Formula & Symmetry & Method & Band gap by r2SCAN with spin-orbit coupling [eV] \\
\hline
InBi & F-43m & r2SCAN with spin-orbit coupling & 0.00 \\